Relaxed structures from a DFT study of ZnTe (F-43m); in shear on (111) along [11-2]

They can include metastable forms, forms that only their symmetry keeps from distorting, and reference structures, such as a clean host or a free molecule. Many lattices were held, and may come from another functional.

The crystal (ZnTe), relaxed in r2SCAN with its shear strain held at 1.4% and its other strains free:
{"group": "Cm", "cell": {"a": 7.456, "b": 4.333, "c": 4.35, "beta": 125.55}, "sites": [["Te", "2a", 0.2503, 0.5, 0.2506], ["Zn", "2a", 0.4997, 0.5, 0.9994]]}

The crystal (ZnTe), relaxed in r2SCAN with its shear strain held at 3.5% and its other strains free:
{"group": "Cm", "cell": {"a": 7.409, "b": 4.346, "c": 4.389, "beta": 126.02}, "sites": [["Te", "2a", 0.2508, 0.5, 0.2514], ["Zn", "2a", 0.4992, 0.5, 0.9986]]}

The crystal (ZnTe), relaxed in r2SCAN with its shear strain held at 7% and its other strains free:
{"group": "Cm", "cell": {"a": 7.334, "b": 4.372, "c": 4.454, "beta": 126.85}, "sites": [["Te", "2a", 0.2515, 0.5, 0.2526], ["Zn", "2a", 0.4985, 0.5, 0.9974]]}

The crystal (ZnTe), relaxed in r2SCAN with its shear strain held at 10.5% and its other strains free:
{"group": "Cm", "cell": {"a": 7.269, "b": 4.397, "c": 4.52, "beta": 127.83}, "sites": [["Te", "2a", 0.2523, 0.5, 0.2534], ["Zn", "2a", 0.4977, 0.5, 0.9966]]}

The crystal (ZnTe), relaxed in r2SCAN with its shear strain held at 14% and its other strains free:
{"group": "Cm", "cell": {"a": 7.209, "b": 4.422, "c": 4.585, "beta": 128.83}, "sites": [["Te", "2a", 0.2531, 0.5, 0.2543], ["Zn", "2a", 0.4969, 0.5, 0.9957]]}

The crystal (ZnTe), relaxed in r2SCAN with its shear strain held at 17.5% and its other strains free:
{"group": "Cm", "cell": {"a": 7.154, "b": 4.448, "c": 4.65, "beta": 129.9}, "sites": [["Te", "2a", 0.254, 0.5, 0.2551], ["Zn", "2a", 0.496, 0.5, 0.9949]]}

The crystal (ZnTe), relaxed in r2SCAN with its shear strain held at 21% and its other strains free:
{"group": "Cm", "cell": {"a": 7.109, "b": 4.474, "c": 4.717, "beta": 131.03}, "sites": [["Te", "2a", 0.2549, 0.5, 0.2558], ["Zn", "2a", 0.4951, 0.5, 0.9942]]}

The crystal (ZnTe), relaxed in r2SCAN with its shear strain held at 24.5% and its other strains free:
{"group": "Cm", "cell": {"a": 7.068, "b": 4.5, "c": 4.782, "beta": 132.18}, "sites": [["Te", "2a", 0.2558, 0.5, 0.2563], ["Zn", "2a", 0.4942, 0.5, 0.9937]]}

The crystal (ZnTe), relaxed in r2SCAN with its shear strain held at 28% and its other strains free:
{"group": "Cm", "cell": {"a": 7.032, "b": 4.523, "c": 4.848, "beta": 133.34}, "sites": [["Te", "2a", 0.2569, 0.5, 0.2572], ["Zn", "2a", 0.4931, 0.5, 0.9928]]}

The crystal (ZnTe), relaxed in r2SCAN with its shear strain held at 31.5% and its other strains free:
{"group": "Cm", "cell": {"a": 7.0, "b": 4.543, "c": 4.913, "beta": 134.5}, "sites": [["Te", "2a", 0.2582, 0.5, 0.2584], ["Zn", "2a", 0.4918, 0.5, 0.9916]]}

The crystal (ZnTe), relaxed in r2SCAN with its shear strain held at 35% and its other strains free:
{"group": "Cm", "cell": {"a": 6.965, "b": 4.557, "c": 4.877, "beta": 134.32}, "sites": [["Te", "2a", 0.4998, 0, 0.7399], ["Zn", "2a", 0.0002, 0, 0.0101]]}

The crystal (ZnTe), relaxed in r2SCAN with its shear strain held at 38.5% and its other strains free:
{"group": "Cm", "cell": {"a": 6.925, "b": 4.569, "c": 4.764, "beta": 133.14}, "sites": [["Te", "2a", 0.4993, 0, 0.7375], ["Zn", "2a", 0.0007, 0, 0.0125]]}

The crystal (ZnTe), relaxed in r2SCAN with its shear strain held at 42% and its other strains free:
{"group": "Cm", "cell": {"a": 6.89, "b": 4.575, "c": 4.654, "beta": 131.93}, "sites": [["Te", "2a", 0.4993, 0, 0.7352], ["Zn", "2a", 0.0007, 0, 0.0148]]}

The crystal (ZnTe), relaxed in r2SCAN with its shear strain held at 45.5% and its other strains free:
{"group": "Cm", "cell": {"a": 6.864, "b": 4.573, "c": 4.553, "beta": 130.71}, "sites": [["Te", "2a", 0.4991, 0, 0.7323], ["Zn", "2a", 0.0009, 0, 0.0177]]}

The crystal (ZnTe), relaxed in r2SCAN with its shear strain held at 49% and its other strains free:
{"group": "Cm", "cell": {"a": 6.839, "b": 4.568, "c": 4.453, "beta": 129.45}, "sites": [["Te", "2a", 0.4988, 0, 0.7287], ["Zn", "2a", 0.0012, 0, 0.0213]]}

The crystal (ZnTe), relaxed in r2SCAN with its shear strain held at 52.5% and its other strains free:
{"group": "Cm", "cell": {"a": 6.818, "b": 4.556, "c": 4.355, "beta": 128.17}, "sites": [["Te", "2a", 0.498, 0, 0.7234], ["Zn", "2a", 0.002, 0, 0.0266]]}

The crystal (ZnTe), relaxed in r2SCAN with its shear strain held at 57.75% and its other strains free:
{"group": "Cm", "cell": {"a": 6.821, "b": 4.51, "c": 4.237, "beta": 126.3}, "sites": [["Te", "2a", 0.4915, 0, 0.7094], ["Zn", "2a", 0.0085, 0, 0.0406]]}

The crystal (ZnTe), relaxed in r2SCAN with its shear strain held at 56% and its other strains free:
{"group": "Cm", "cell": {"a": 6.809, "b": 4.533, "c": 4.267, "beta": 126.9}, "sites": [["Te", "2a", 0.4966, 0, 0.7168], ["Zn", "2a", 0.0034, 0, 0.0332]]}

The crystal (ZnTe), relaxed in PBEsol with its shear strain held at 1.4% and its other strains free:
{"group": "Cm", "cell": {"a": 7.4, "b": 4.301, "c": 4.317, "beta": 125.55}, "sites": [["Te", "2a", 0.2503, 0.5, 0.2506], ["Zn", "2a", 0.4997, 0.5, 0.9994]]}

The crystal (ZnTe), relaxed in PBEsol with its shear strain held at 3.5% and its other strains free:
{"group": "Cm", "cell": {"a": 7.351, "b": 4.314, "c": 4.355, "beta": 125.99}, "sites": [["Te", "2a", 0.2508, 0.5, 0.2515], ["Zn", "2a", 0.4992, 0.5, 0.9985]]}

The crystal (ZnTe), relaxed in PBEsol with its shear strain held at 7% and its other strains free:
{"group": "Cm", "cell": {"a": 7.278, "b": 4.339, "c": 4.42, "beta": 126.87}, "sites": [["Te", "2a", 0.2516, 0.5, 0.2527], ["Zn", "2a", 0.4984, 0.5, 0.9973]]}

The crystal (ZnTe), relaxed in PBEsol with its shear strain held at 10.5% and its other strains free:
{"group": "Cm", "cell": {"a": 7.211, "b": 4.364, "c": 4.484, "beta": 127.82}, "sites": [["Te", "2a", 0.2524, 0.5, 0.2536], ["Zn", "2a", 0.4976, 0.5, 0.9964]]}

The crystal (ZnTe), relaxed in PBEsol with its shear strain held at 14% and its other strains free:
{"group": "Cm", "cell": {"a": 7.152, "b": 4.39, "c": 4.549, "beta": 128.84}, "sites": [["Te", "2a", 0.2533, 0.5, 0.2545], ["Zn", "2a", 0.4967, 0.5, 0.9955]]}

The crystal (ZnTe), relaxed in PBEsol with its shear strain held at 17.5% and its other strains free:
{"group": "Cm", "cell": {"a": 7.099, "b": 4.416, "c": 4.613, "beta": 129.94}, "sites": [["Te", "2a", 0.2542, 0.5, 0.2552], ["Zn", "2a", 0.4958, 0.5, 0.9948]]}

The crystal (ZnTe), relaxed in PBEsol with its shear strain held at 21% and its other strains free:
{"group": "Cm", "cell": {"a": 7.049, "b": 4.443, "c": 4.676, "beta": 131.05}, "sites": [["Te", "2a", 0.2552, 0.5, 0.2561], ["Zn", "2a", 0.4948, 0.5, 0.9939]]}

The crystal (ZnTe), relaxed in PBEsol with its shear strain held at 24.5% and its other strains free:
{"group": "Cm", "cell": {"a": 7.004, "b": 4.469, "c": 4.739, "beta": 132.19}, "sites": [["Te", "2a", 0.2562, 0.5, 0.2569], ["Zn", "2a", 0.4938, 0.5, 0.9931]]}

The crystal (ZnTe), relaxed in PBEsol with its shear strain held at 28% and its other strains free:
{"group": "Cm", "cell": {"a": 6.964, "b": 4.493, "c": 4.802, "beta": 133.35}, "sites": [["Te", "2a", 0.2575, 0.5, 0.2579], ["Zn", "2a", 0.4925, 0.5, 0.9921]]}

The crystal (ZnTe), relaxed in PBEsol with its shear strain held at 31.5% and its other strains free:
{"group": "Cm", "cell": {"a": 6.929, "b": 4.515, "c": 4.865, "beta": 134.53}, "sites": [["Te", "2a", 0.2588, 0.5, 0.2589], ["Zn", "2a", 0.4912, 0.5, 0.9911]]}

The crystal (ZnTe), relaxed in PBEsol with its shear strain held at 35% and its other strains free:
{"group": "Cm", "cell": {"a": 6.886, "b": 4.533, "c": 4.819, "beta": 134.28}, "sites": [["Te", "2a", 0.4998, 0, 0.7392], ["Zn", "2a", 0.0002, 0, 0.0108]]}

The crystal (ZnTe), relaxed in PBEsol with its shear strain held at 45.5% and its other strains free:
{"group": "Cm", "cell": {"a": 6.747, "b": 4.559, "c": 4.464, "beta": 130.59}, "sites": [["Te", "2a", 0.4987, 0, 0.7292], ["Zn", "2a", 0.0013, 0, 0.0208]]}

The crystal (ZnTe), relaxed in PBEsol with its shear strain held at 49% and its other strains free:
{"group": "Cm", "cell": {"a": 6.71, "b": 4.557, "c": 4.35, "beta": 129.31}, "sites": [["Te", "2a", 0.4982, 0, 0.7244], ["Zn", "2a", 0.0018, 0, 0.0256]]}

The crystal (ZnTe), relaxed in PBEsol with its shear strain held at 52.5% and its other strains free:
{"group": "Cm", "cell": {"a": 6.691, "b": 4.532, "c": 4.249, "beta": 128.09}, "sites": [["Te", "2a", 0.4979, 0, 0.7172], ["Zn", "2a", 0.0021, 0, 0.0328]]}

The crystal (ZnTe), relaxed in PBEsol with its shear strain held at 38.5% and its other strains free:
{"group": "Cm", "cell": {"a": 6.838, "b": 4.545, "c": 4.699, "beta": 133.08}, "sites": [["Te", "2a", 0.4994, 0, 0.7364], ["Zn", "2a", 0.0006, 0, 0.0136]]}

The crystal (ZnTe), relaxed in PBEsol with its shear strain held at 42% and its other strains free:
{"group": "Cm", "cell": {"a": 6.788, "b": 4.555, "c": 4.579, "beta": 131.84}, "sites": [["Te", "2a", 0.4991, 0, 0.7333], ["Zn", "2a", 0.0009, 0, 0.0167]]}

The crystal (ZnTe), relaxed in RPBE with the lattice free:
{"group": "F-43m", "cell": {"a": 6.266}, "sites": [["Te", "4d", 0.25, 0.25, 0.75], ["Zn", "4a", 0, 0, 0]]}

The crystal (ZnTe), relaxed in RPBE with its shear strain held at 1.4% and its other strains free:
{"group": "Cm", "cell": {"a": 7.639, "b": 4.439, "c": 4.457, "beta": 125.53}, "sites": [["Te", "2a", 0.2503, 0.5, 0.2507], ["Zn", "2a", 0.4997, 0.5, 0.9993]]}

The crystal (ZnTe), relaxed in RPBE with its shear strain held at 3.5% and its other strains free:
{"group": "Cm", "cell": {"a": 7.59, "b": 4.452, "c": 4.497, "beta": 125.98}, "sites": [["Te", "2a", 0.2507, 0.5, 0.2513], ["Zn", "2a", 0.4993, 0.5, 0.9987]]}

The crystal (ZnTe), relaxed in RPBE with its shear strain held at 7% and its other strains free:
{"group": "Cm", "cell": {"a": 7.514, "b": 4.476, "c": 4.565, "beta": 126.81}, "sites": [["Te", "2a", 0.2513, 0.5, 0.2523], ["Zn", "2a", 0.4987, 0.5, 0.9977]]}

The crystal (ZnTe), relaxed in RPBE with its shear strain held at 10.5% and its other strains free:
{"group": "Cm", "cell": {"a": 7.449, "b": 4.499, "c": 4.633, "beta": 127.77}, "sites": [["Te", "2a", 0.2521, 0.5, 0.2531], ["Zn", "2a", 0.4979, 0.5, 0.9969]]}

The crystal (ZnTe), relaxed in RPBE with its shear strain held at 14% and its other strains free:
{"group": "Cm", "cell": {"a": 7.392, "b": 4.522, "c": 4.703, "beta": 128.78}, "sites": [["Te", "2a", 0.2528, 0.5, 0.2539], ["Zn", "2a", 0.4972, 0.5, 0.9961]]}

The crystal (ZnTe), relaxed in RPBE with its shear strain held at 17.5% and its other strains free:
{"group": "Cm", "cell": {"a": 7.341, "b": 4.545, "c": 4.772, "beta": 129.87}, "sites": [["Te", "2a", 0.2536, 0.5, 0.2546], ["Zn", "2a", 0.4964, 0.5, 0.9954]]}

The crystal (ZnTe), relaxed in RPBE with its shear strain held at 21% and its other strains free:
{"group": "Cm", "cell": {"a": 7.297, "b": 4.569, "c": 4.841, "beta": 130.98}, "sites": [["Te", "2a", 0.2545, 0.5, 0.2552], ["Zn", "2a", 0.4955, 0.5, 0.9948]]}

The crystal (ZnTe), relaxed in RPBE with its shear strain held at 24.5% and its other strains free:
{"group": "Cm", "cell": {"a": 7.259, "b": 4.59, "c": 4.911, "beta": 132.12}, "sites": [["Te", "2a", 0.2554, 0.5, 0.2559], ["Zn", "2a", 0.4946, 0.5, 0.9941]]}

The crystal (ZnTe), relaxed in RPBE with its shear strain held at 28% and its other strains free:
{"group": "Cm", "cell": {"a": 7.227, "b": 4.61, "c": 4.981, "beta": 133.28}, "sites": [["Te", "2a", 0.2564, 0.5, 0.2567], ["Zn", "2a", 0.4936, 0.5, 0.9933]]}

The crystal (ZnTe), relaxed in RPBE with its shear strain held at 31.5% and its other strains free:
{"group": "Cm", "cell": {"a": 7.201, "b": 4.627, "c": 5.051, "beta": 134.46}, "sites": [["Te", "2a", 0.2577, 0.5, 0.2578], ["Zn", "2a", 0.4923, 0.5, 0.9922]]}

The crystal (ZnTe), relaxed in RPBE with its shear strain held at 35% and its other strains free:
{"group": "Cm", "cell": {"a": 7.166, "b": 4.642, "c": 5.021, "beta": 134.36}, "sites": [["Te", "2a", 0.4999, 0, 0.7407], ["Zn", "2a", 0.0001, 0, 0.0093]]}

The crystal (ZnTe), relaxed in RPBE with its shear strain held at 38.5% and its other strains free:
{"group": "Cm", "cell": {"a": 7.124, "b": 4.652, "c": 4.906, "beta": 133.16}, "sites": [["Te", "2a", 0.4997, 0, 0.7387], ["Zn", "2a", 0.0003, 0, 0.0113]]}

The crystal (ZnTe), relaxed in RPBE with its shear strain held at 42% and its other strains free:
{"group": "Cm", "cell": {"a": 7.089, "b": 4.656, "c": 4.797, "beta": 131.94}, "sites": [["Te", "2a", 0.4995, 0, 0.7364], ["Zn", "2a", 0.0005, 0, 0.0136]]}

The crystal (ZnTe), relaxed in RPBE with its shear strain held at 45.5% and its other strains free:
{"group": "Cm", "cell": {"a": 7.062, "b": 4.656, "c": 4.695, "beta": 130.71}, "sites": [["Te", "2a", 0.4992, 0, 0.7338], ["Zn", "2a", 0.0008, 0, 0.0162]]}

The crystal (ZnTe), relaxed in RPBE with its shear strain held at 52.5% and its other strains free:
{"group": "Cm", "cell": {"a": 7.015, "b": 4.638, "c": 4.497, "beta": 128.14}, "sites": [["Te", "2a", 0.4999, 0, 0.7278], ["Zn", "2a", 0.0001, 0, 0.0222]]}

The crystal (ZnTe), relaxed in RPBE with its shear strain held at 51.62% and its other strains free:
{"group": "Cm", "cell": {"a": 7.039, "b": 4.638, "c": 4.539, "beta": 128.5}, "sites": [["Te", "2a", 0.0045, 0.5, 0.7343], ["Zn", "2a", 0.4955, 0.5, 0.0157]]}

The crystal (ZnTe), relaxed in RPBE with its shear strain held at 50.75% and its other strains free:
{"group": "Cm", "cell": {"a": 7.032, "b": 4.643, "c": 4.551, "beta": 128.81}, "sites": [["Te", "2a", 0.0021, 0.5, 0.732], ["Zn", "2a", 0.4979, 0.5, 0.018]]}

The crystal (ZnTe), relaxed in RPBE with its shear strain held at 49% and its other strains free:
{"group": "Cm", "cell": {"a": 7.038, "b": 4.65, "c": 4.592, "beta": 129.47}, "sites": [["Te", "2a", 0.4992, 0, 0.7307], ["Zn", "2a", 0.0008, 0, 0.0193]]}
